| Compound | Symmetry | Case | Theory | Result |
|---|---|---|---|---|
| SbP3O4F4 | P1 | - | rVV10 | ρ_calc 3.047 g/cc; average nearest-neighbor distance 1.683 angstrom; lattice parameter along the a axis 4.678 angstrom; lattice constant b 6.698 angstrom; lattice parameter c 6.949 angstrom; average distance from the P site to its 3 nearest neighbors 1.642 angstrom |
| Ca2Pd2Cu | Immm | - | r2SCAN | ρ_calc 5.766 g/cc; average nearest-neighbor distance 2.721 angstrom; lattice parameter along the a axis 4.267 angstrom; lattice constant b 5.608 angstrom; lattice parameter c 8.583 angstrom; average distance from the Cu site to its 4 nearest neighbors 2.565 angstrom |
| Ba2BiI | R-3m | - | r2SCAN | ρ_calc 5.352 g/cc; average nearest-neighbor distance 3.552 angstrom; lattice parameter along the a axis 5.136 angstrom; lattice parameter c 24.88 angstrom; average distance from the Ba site to its 6 nearest neighbors 3.624 angstrom |
| Hf2Te2Se5S3 | P1 | - | r²SCAN+D3(BJ) | ρ_calc 5.964 g/cc; average nearest-neighbor distance 2.620 angstrom; lattice parameter along the a axis 7.164 angstrom; lattice constant b 7.212 angstrom; lattice parameter c 7.553 angstrom; average distance from Se to its 3 nearest neighbors 2.732 angstrom |
| CsLiTeBr5Cl | P1 | - | r2SCAN | ρ_calc 3.388 g/cc; average nearest-neighbor distance 2.735 angstrom; lattice parameter along the a axis 6.910 angstrom; lattice constant b 6.945 angstrom; lattice parameter c 8.175 angstrom; average distance from Cl to its 2 nearest neighbors 2.545 angstrom |
| ordered W0.5Mo0.5 | Cmme | - | r2SCAN | ρ_calc 14.67 g/cc; average nearest-neighbor distance 2.736 angstrom; lattice parameter along the a axis 3.160 angstrom; lattice constant b 4.480 angstrom; lattice parameter c 8.949 angstrom; average distance from the W site to its 14 nearest neighbors 2.924 angstrom |
| TiCr2 | Fd-3m | -3% biaxial strain in the (001) plane | r2SCAN | ρ_calc 6.535 g/cc; average nearest-neighbor distance 2.480 angstrom; shortest center-to-vertex distance in the Cr coordination polyhedron 2.340 angstrom; distance from chromium to the furthest atom in its first coordination sphere 2.417 angstrom; strain component in the direction normal to (001) 3.301 % |
| In2AlBSb4 | Amm2 | - | r2SCAN | ρ_calc 5.382 g/cc; average nearest-neighbor distance 2.539 angstrom; lattice parameter along the a axis 4.314 angstrom; lattice constant b 8.649 angstrom; lattice parameter c 12.48 angstrom |
| Y3Ni2Au | P4/mmm | - | r2SCAN | ρ_calc 7.854 g/cc; average nearest-neighbor distance 2.964 angstrom; lattice parameter along the a axis 3.438 angstrom; lattice parameter c 10.39 angstrom; average distance from the Au site to its 8 nearest neighbors 3.074 angstrom |
| Sc2ZrZnN | P4/mmm | - | r2SCAN | ρ_calc 5.100 g/cc; average nearest-neighbor distance 2.372 angstrom; lattice parameter along the a axis 4.364 angstrom; lattice parameter c 4.453 angstrom; average distance from the Zr site to its 2 nearest neighbors 2.226 angstrom |
| InB2N2P | I-4m2 | - | r2SCAN | ρ_calc 5.007 g/cc; average nearest-neighbor distance 1.831 angstrom; lattice parameter along the a axis 3.061 angstrom; lattice parameter c 13.83 angstrom; average distance from the In site to its 4 nearest neighbors 2.130 angstrom |
| CdZnAl4O8 | R3m | - | HSE06 | ρ_calc 4.881 g/cc; average nearest-neighbor distance 1.880 angstrom; lattice parameter along the a axis 5.790 angstrom; lattice parameter c 14.54 angstrom; average distance from Al to its 4 nearest neighbors 1.886 angstrom |
| L12-ordered Ni3Co | - | - | r2SCAN | ρ_calc 9.194 g/cc; average nearest-neighbor distance 2.467 angstrom; lattice parameter along the a axis 3.488 angstrom; average distance from the Co site to its 12 nearest neighbors 2.467 angstrom |
| CaScTaCu2 | I-4m2 | - | r2SCAN | ρ_calc 6.479 g/cc |
| Cd2HgZnS3Se | Pm | - | HSE06 | ρ_calc 5.544 g/cc; average nearest-neighbor distance 2.474 angstrom; lattice parameter along the a axis 6.738 angstrom; lattice constant b 4.113 angstrom; lattice parameter c 7.198 angstrom; β angle of the conventional unit cell 90.34 degrees |
| Mg3PtZn3Ge2 | P-62m | - | r2SCAN | ρ_calc 6.548 g/cc; average nearest-neighbor distance 2.604 angstrom; lattice parameter along the a axis 6.580 angstrom; lattice parameter c 4.122 angstrom; average distance from the Zn site to its 12 nearest neighbors 2.876 angstrom |